Simulation summary

crystal	space group	case	theory	remark	result
amorphous SiO2 surface bearing 4.1 OH groups per nm²	-	(1-ethyl-1,4-cyclohexadiene)(ethylbenzene)ruthenium adsorbed on a full inhibitor layer of bis(dimethylamino)dimethylsilane (bound by SiMe2(NMe2)2 + H* → SiC4H12N* + C2H7N; 2.1 per nm²), 1.45 nm² periodic slab model	r2SCAN+rVV10	one patch of a glass that a learned potential made; the slab has a lower form	shortest adsorbate–surface H–O distance (H of the adsorbate, O of the surface) 2.32 Å; Δz of the precursor's Ru from the undisturbed layer's top heavy atom, positive above it 1.1 Å; Bader net charge of the adsorbate 0.00 e
cyclo[C(CH2CH3)CH2CH2CH2CH2CH] adsorbed on Ru(10-15)	-	-	RPBE//rev-vdW-DF2	the same calculation in rev-vdW-DF2 missed its lab check	adsorption energy E_ads (negative = bound) -0.34 eV; E_form using CH4 gas and H2 gas as references 7.16 eV
free-standing (010) slab of polar orthorhombic (Pca21) HfO2 with 6 cation layers	-	polar along c, each face carrying 2 HF per 26 Å² surface cell	r2SCAN+rVV10	not checked against measurements	avg. bond length of surface F (bound to 1 cation) 1.93 Å; average Bader charge of surface F bonded to 1 cation -0.71 e; average bond length of 4-fold coordinated surface O 2.16 Å; ⟨q_Bader⟩ of surface O_4c -1.34 e; ⟨M–OH⟩ bond length for surface OH shared by 2 metal centers 2.13 Å; average Bader charge per surface OH group with 2 cation neighbors -0.65 e
amorphous InGaZnO4 of low density (4.75 g/cm³)	-	In atom (with a share of the trapped electrons; neighbours O at 2.14, 2.16, 2.45 and 2.48 Å; nearest metal In at 2.97 Å; 2.95 Å from the defect) at interstitial H (charge -1; as a hydroxyl; nearest metals Zn at 2.5 Å, In at 2.8 Å, Ga at 2.9 Å, In at 2.9 Å and Ga at 3.5 Å)	r²SCAN	not checked against measurements; a learned potential made the glass; it may ionize in a larger cell; metals trap two of the electrons, and in HSE06 such forms are almost never as stable as charge +1; includes a lasting rearrangement of the glass; without the cell's charged background, about 0.2 eV higher per unit of positive charge; with the core hole its sign may differ	In 1s binding energy shift in the initial-state approximation, relative to the In mean in the pristine film 0.21 eV; initial-state In 1s core-level shift (CLS) from the same atom's binding energy in the pristine structure -0.20 eV
splitting of CHCN* into co-products CH* and CN* on the (110) face of molybdenum	-	-	optB88-vdW//rev-vdW-DF2	the same calculation in rev-vdW-DF2 missed its lab check	activation energy (Ea) relative to the adsorbed reactant state 0.43 eV
an isolated pair of neutral Cs and La atoms	-	lowest electronic state found, head-on collision, by centre-of-mass energy	scalar-relativistic PBE0	not checked against measurements	apsis of the collision at 1000 eV 0.752 Å; apsis of the collision at 3000 eV 0.538 Å
diamond cubic Si	Fd-3m	Re_i, charge 0, spin 1/2, about D2 symmetry, nucleus: Si with 4 Si at 2.35 to 2.36 Å, 5.95 Å from the atom with the most spin, mean of 4 alike	HSE06	sensitive to the k-mesh; the isotropic part lacks core polarization	²⁹Si A-tensor principal component of least magnitude -13.2 MHz; ²⁹Si principal hyperfine coupling constant (intermediate in magnitude) -13.7 MHz; ²⁹Si HF tensor principal value Aii (largest in magnitude) -15.8 MHz
amorphous Si3N4 with 4.3 NH2 and 4.3 NH per nm²	-	tetrakis(tert-butoxo)hafnium adsorbed, 2.33 nm² cell, gas at 10 Pa	transition-state theory on optB88-vdW//r2SCAN+rVV10	not checked against measurements; one patch of a glass that a learned potential made; the slab has a lower form	base-10 logarithm of the equilibrium fractional coverage of the intact adsorbate at 250 °C, without reactions -5.2